Calculated properties

r²SCAN run on YPt4ZnAl2 (R-3m) finished: reflectivity for light of wavelength 450 nm = 57 %, reflectivity for light of wavelength 550 nm = 67 %, reflectivity for light of wavelength 633 nm = 69 %, reflectivity for light of wavelength 650 nm = 69 %
r²SCAN run on NiRhPd2 (Cm) finished: local magnetic moment on Ni = 1.10 Bohr magnetons, local magnetic moment on Rh = 0.96 Bohr magnetons